Computed values

Q: What does r2SCAN meta-GGA give for the tetragonal IrNbSr (100) surface (P4/nmm) (6.8 Å thick film)?
A: The nearest-neighbor distance averaged over all atoms is 2.796 Å, the film thickness (nucleus to nucleus) is 4.941 Å and the min. internuclear distance is 2.420 Å.

Task: estimate the GFN1-xTB (tight binding) result for S substituting for Se (site 3 of 7) in TiMo3Se7Te (P1) (1 in 14) (remark: doubtful: it relaxed to a cell whose proportions differ from the given one's by over 8%).
Answer: mean density of states in a window of roughly ±0.4 eV centred on E_F 0.484 states/eV per atom

Q: What does DFT (PBEsol) give for Ni-site Mg in tetragonal InNi₂O₄ (I4₁/amd) (1 in every 8 substituted)?
A: The a-axis length is 5.995 Å, the c is 8.446 Å, the doped-site bond distance d_avg, averaged over the 6 nearest neighbours is 2.065 Å and the lattice volume change on a per-atom basis is 0.414 %.

Task: estimate the r2SCAN meta-GGA result for a neutral Au-on-Nb antisite defect in tetragonal AuPt₉Nb₂ (P4/mmm) (24-atom simulation cell).
Answer: mean outward relaxation of the nearest neighbours around the defect 0.037 Å and maximum atomic displacement in the host lattice 0.084 Å